Computed values

compound, space group, system, functional, remark, result
wurtzite Al0.83Sc0.17N with charge-compensating vacancies on 4.17% of cation sites and 4.17% of N sites, -, "stress-free, one quasi-random Al38Sc8N46 cell, lowest unconstrained path found for polarization reversal in 48 formula units", r2SCAN+rVV10, not checked against measurements, ferroelectric switching energy barrier 49.9 meV per formula unit
Cl-terminated Si0.5Ge0.5(100)-(2×1) with one Cl per dimer atom, -, "etch step (*Ge)SiCl3 → *GeCl + SiCl2(g) (SiCl2 leaving; once the site has reacted with 2 HCl), at the Si that starts bonded to Cl at 2.03, Cl at 2.03, Cl at 2.04 and Ge at 2.43 Å, whose 2.03 Å bond breaks, whose 2.43 Å bond breaks, 1.22 nm² cell", r2SCAN+rVV10, "includes the strain of a crowded layer; its k-points omit Γ, so the gap may be too wide; one random arrangement of the alloy", highest occupied level of the slab relative to the vacuum level before reaction -6.27 eV; vacuum-aligned LUMO level of the starting slab -4.67 eV
isolated system of one neutral oxygen atom and one neutral vanadium atom, -, "lowest electronic state found, classical scattering by the repulsive part of the potential, by centre-of-mass energy", scalar-relativistic r2SCAN, not checked against measurements, transport cross-section σ_tr at E = 100 eV 1.95 Å²; transport cross-section σ_tr at E = 300 eV 1.18 Å²; transport cross-section σ_tr at E = 1000 eV 0.576 Å²; transport cross-section σ_tr at E = 3000 eV 0.237 Å²
"W (110), bare", -, "1,3-diisopropylimidazol-2-ylidene adsorbed, 1.13 nm² cell, gas at 10 Pa", transition-state theory on r2SCAN+rVV10, -, "log10 θ_mol,eq (fractional, non-reactive) at 250 °C 0.0"
anatase polymorph of TiO2 doped substitutionally with 1 La (for Ti) and interstitially with 1 H per 8 formula units, -, "lowest arrangement found, stress-free, space group P1, the ideal anatase cell's axes a ≤ b", PBEsol, not checked against measurements; includes local shifts around the defects, site-averaged Ti polar displacement δ_a 0.039 angstrom; average polar displacement of Ti along b 0.029 angstrom; polar displacement parallel to c averaged over titanium sites 0.054 angstrom
HfZrO4, Pc, "interstitial O next to interstitial O, polar orthorhombic phase, Hf and Zr in alternate (001) planes, charge +1, spin 1/2, about C1 symmetry, nucleus: O with 1 O at 1.43 Å, 1 Zr at 2.10 Å and 1 Hf at 2.13 Å, part of the defect, 2.58 Å from the atom with the most spin", PBEsol on HSE06 geometries, this charge is never the stable one, isotropic hyperfine interaction with the oxygen-17 nucleus -1.60 MHz; ¹⁷O anisotropic hfi parameter (A∥ − a)/2 -9.76 MHz; eQV_zz/h at the ¹⁷O nucleus -16.7 MHz; spin-up minus spin-down electron count in the atom's Voronoi cell 0.052 electrons
Al3 Lu1, Pm-3m, interstitial Lu, PBEsol, the same calculation in r2SCAN missed its lab check on diffusion in compounds; its lowest form is Lu on Al's site plus Al interstitial; a lower path may exist, "migration energy 0.67 eV; sum of defect formation energy and migration barrier, stoichiometric crystal at 300 °C 4.32 eV; migration barrier E_m (reference: lowest metastable intermediate on the minimum-energy path) 0.56 eV"
S_Ni substitution at the Σ3 (111)[1-10] STGB in CsCl-type NiAl, -, 1.76 solute atoms per nm², r²SCAN, -, "smallest distance between an sulfur atom and any nickel atom 2.11 angstrom; smallest distance between an sulfur atom and any aluminum atom 2.46 angstrom; Q_Bader of solute S -1.62 e; segregation-induced normal expansion of the grain boundary, relative to the undecorated boundary 0.10 angstrom"
SiBr3N(CH3)2(a) → N(CH3)2(a) + SiBr3(a) at the Si-terminated TaSi2(10-12) surface, -, -, optB88-vdW//rev-vdW-DF2, not checked against measurements, reaction energy with each species adsorbed separately -0.95 eV
deformation-type intrinsic stacking fault (I2) on (0001) in a random hcp Ru0.667Mo0.333 alloy, -, without segregation, RPBE on r2SCAN geometries, the same calculation in r2SCAN missed its lab check, areal fault energy 309 mJ/m²
low-density a-InGaZnO4 model with ρ = 4.75 g·cm⁻³, -, "Ga atom (bonded to 4 O at 1.81 to 1.88 Å) (the lower in coupling of 2 such), defect-free, quenched sample 1", r2SCAN with semicore states, such values missed their lab check; a learned potential made the glass, NQCC C_Q for Ga-71 -19.1 MHz
bare RuAl(110), -, "Mo atom (in C5MoO5; bonded to 5 C and O, and to 2 Al of the surface) of reacted Mo(CO)6 (split into C5MoO5 (on Al and Ru) and CO (on Al and Ru)), coverage 1.00 per nm²", RPBE ΔSCF on r2SCAN+rVV10 geometries, "its lab check passed, but had no case like this; its calibration, in a metal, may not carry over; other products may be lower; less sure for a transition metal in a compound", binding energy E_b of the molybdenum 3d5/2 level with respect to the Fermi energy after calibration to one experimental line 227.51 eV
a shorted capacitor of polar (Pca21) Hf0.5Zr0.5O2 (001) between W(110) electrodes, -, "8 cation planes thick, ordered alloy, bcc W strained to fit the film, abrupt single-domain model, polarization counted from cubic fluorite, with Y in place of all the outermost cations and 1/2 O removed for each outermost cation at its top interface", PBEsol with a finer k-mesh on r2SCAN+rVV10 geometries, not checked against measurements, up-polarity energy with respect to down polarity -0.33 J m-2
ScCl2 adsorbate on a Sc/Si-terminated ScSi(010) slab (bulk axes c < a < b), -, -, RPBE//rev-vdW-DF2, the same calculation in rev-vdW-DF2 missed its lab check, "E_form (ref. Sc(s), HCl(g), H2(g)) -4.49 eV"
reaction Cu(acac)2* → Cu(CH3C(O)CHC(CH2)O)(acac)* + H* on Al-terminated θ-CuAl2(001) precovered with 5.5 C2H5 per nm², -, "1.83 nm² cell, acac: acetylacetonate", harmonic transition-state theory on RPBE//rev-vdW-DF2, "the surface itself rearranges; it may split as it lands; the layer rearranges into a higher form than its reference, and a lower one may exist; may be too fast, as any rise to the separated fragments isn't counted; the reactant is unbound in this method, so this means little", log10 of the forward rate constant in s⁻¹ at 200 °C -37.1; log10 of the forward rate constant in s⁻¹ at 300 °C -29.1; log10 of the forward rate constant in s⁻¹ at 400 °C -23.5
wurtzite AlN with 8.33% Sr and 8.33% Ge on the cation sublattice, -, "stress-free, one quasi-random Al40Sr4Ge4N48 cell", r2SCAN+rVV10, this method missed its lab check, electromechanical coupling factor kt² 5.1 %
CpH adsorbed on Ru/Si-terminated CsCl-type RuSi(110), -, -, rev-vdW-DF2, -, closest C(ads)–Ru(surf) contact 2.29 angstrom; longest C-C bond length in the adsorbate 1.52 angstrom
ilmenite-structured KNbO3, -, stress-free, r2SCAN+rVV10, not checked against measurements; the ilmenite-type cell's phonons weren't tested, energy with the perovskite phase taken as zero 257.6 meV per formula unit
amorphous oxide with a metal composition of In:Ga:Zn = 2:1:1, -, "O atom (bonded to 2 In, 1 Ga and 1 Zn at 1.93 to 2.42 Å), defect-free, quenched sample 4", r2SCAN with semicore states, such values missed their lab check; a learned potential made the glass, C_Q (e²qQ/h) of ¹⁷O -1.93 MHz
polar orthorhombic (Pca21) ZrO2 with Ti on 12.5% of the cation sites, -, "(001) film at -2% biaxial strain, one quasi-random Zr28Ti4O64 cell, single domain, axis 1 the long one and 3 along the polarization as counted from fluorite", r²SCAN, not checked against measurements, 33 component of the piezoelectric stress tensor e -1.44 C m⁻²; 31 component of the piezoelectric stress tensor e -2.70 C m⁻²; 32 component of the piezoelectric stress tensor e -2.83 C m⁻²; 15 component of the piezoelectric stress tensor e -0.38 C m⁻²; 24 component of the piezoelectric stress tensor e 0.89 C m⁻²
"TiN(111), with a full layer of O in the places of the next N", -, "band of the symmetric Ti-O stretch of O bonded to three Ti (mixed with the motion of the slab's own bonds; the 3rd highest in wavenumber of 3 such; 2 modes per cell), 0.9 nm² cell", r2SCAN+rVV10, "not checked against measurements; an idealized termination; less sure, as it couples to atoms that were held", IR intensity per cell with the field normal to the surface 0.0 km/mol
"(La, Mo):HfO2, antipolar orthorhombic Pbca, La/(all cations) = 12.5%, Mo/(all cations) = 6.25%", -, "stress-free, one quasi-random Hf26La4Mo2O64 cell", PBEsol, not checked against measurements, total energy difference with respect to the polar Pca2_1 polymorph 2.7 meV per formula unit
gaseous HCO⁻, -, "singlet, anion of: formyl radical", ωB97X-D3(BJ), -, harmonic vibrational frequency of mode 1 of 3 (ascending order) 1311 1/cm; harmonic vibrational frequency of mode 2 of 3 (ascending order) 1436 1/cm; harmonic vibrational frequency of mode 3 of 3 (ascending order) 1845 1/cm
splitting of adsorbed MoO2Cl into adsorbed MoO2 and one chlorine adatom on the silicon-terminated (10-11) plane of hexagonal MoSi2, -, -, RPBE//rev-vdW-DF2, this method puts whole depositions too far uphill, reaction energy with each species adsorbed separately 0.14 eV
methylated silica glass (SiCOH) with three Si atoms per methyl group (simulation cell Si30C10O55H30), -, "reaction Si-CH3 + NH3 → Si-NH2 + CH4 of one molecule with one Si-CH3 bond, at one 1.83 Å bond picked for a low transition state, with the attacked Si bonded to 3 O and 1 C, and the leaving C to 3 H and 1 Si at angles of 110°, 111° and 112° to the bond, before the molecule comes", r2SCAN+rVV10, the glass is a bond-switching model, Bader charge on the attacked Si atom 3.15 e; atoms-in-molecules (AIM) net charge of the leaving carbon -0.73 e
a-TiSi2O6, -, "reaction Ti-O + H2O → Ti-OH + H-O of one molecule with one Ti-O bond, at one 1.79 Å bond picked as typical, with the attacked Ti bonded to 4 O, and the leaving O to 1 Si and 1 Ti at an angle of 165° to the bond", transition-state theory on r2SCAN+rVV10, not checked against measurements; a learned potential made the glass; other bonds change too; the search is unsure in glasses with a metal; the attacked bond doesn't fully break; no tunnelling or back reaction, "log₁₀ k (k in s⁻¹, from the reactant complex, 400 °C) 3.5; log₁₀ k (k in s⁻¹, from the reactant complex, 900 °C) 7.5"
a 3-atom Bi cluster on Ta(110), -, "lowest form found, unreacted with the surface", PBEsol, the same calculation in r2SCAN+rVV10 missed its lab check, E_b = [n E_adatom/slab − E_cluster/slab − (n − 1) E_slab]/n 0.08 eV; dissociation energy for loss of one atom as an isolated adatom 0.13 eV; energy released per atom on forming the adsorbed cluster from free gas-phase atoms (positive if exothermic) 4.50 eV
gaseous SiMe3(CH2Ph)⁺, -, "doublet, cation of: (benzyl)trimethylsilane", ωB97X-D3(BJ), -, distance from the Si centre to the nearest ligand C atom 1.853 angstrom; longest centre–ligand distance r_max(Si–C) 2.037 angstrom; narrowest C–Si–C angle 101 degrees; largest ∠C–Si–C 114 degrees
the gas-phase reaction TiCl3(NH2) → TiCl2(NH2) + Cl, -, -, ωB97M(2)//PBE0-D3(BJ), -, enthalpy of bond dissociation at 298 K 389.8 kJ mol⁻¹
Mo(110) slab with a p(2×1) array of O adatoms in threefold-coordinated hollows (½ monolayer), -, "C atom (in C2H5S; bonded to 2 H, C and S) of reacted EtSH (split into C2H5S (on Mo) and H (on Mo)), coverage 0.89 per nm²", PBEsol ΔSCF on r2SCAN+rVV10 geometries, not checked against measurements; other products may be lower, "core-level C 1s binding-energy shift (relative to C bonded to 2 H, C and S in gaseous EtSH, after adding the adsorbate-free surface's work function) -1.77 eV"
HfCl4 adsorbed on bare α-Al2O3(0001), -, "coverage 0.73 per nm², intact", r2SCAN+rVV10, "not checked against measurements; at best metastable, as a reacted form is lower in r2SCAN+rVV10", "electronic adsorption energy ΔE_ads, exothermic negative -4.37 eV"
reaction Ni(CH3N(CH3)CHCH(CH3)O)(dmap)* → Ni(dmap)* + CH3N(CH3)CHCH(CH3)O* on Ni/Si-terminated NiSi(111), -, dmap: 1-dimethylamino-2-propoxide, RPBE//rev-vdW-DF2, "the saddle has no imaginary mode on a rigid slab; the barrier may be too low, as DFT didn't follow the whole path", "intrinsic activation energy of the surface step, from the adsorbed reactant 0.13 eV"